Simulation summary

## w-aluminium nitride, complex of calcium on the aluminum site and hafnium on the aluminum site, charge -1, spin 1/2, about C1 symmetry, nucleus: Al with 4 N at 1.89 to 1.92 Å, 2.99 Å from the atom with the most spin
DD-PBE0 on HSE06 geometries results
²⁷Al CQ: -1.84 MHz
net spin within the atom's Voronoi cell: 0.111 electrons

## alpha-Al2O3 (R-3c), Mg on Al's site next to N on O's site, charge +3, spin 1/2, about C1 symmetry, nucleus: Al with 6 O at 1.84 to 1.97 Å, 2.73 Å from the atom with the most spin
DD-PBE0 on HSE06 geometries results
²⁷Al CQ: 3.31 MHz
net spin within the atom's Voronoi cell: 0.007 electrons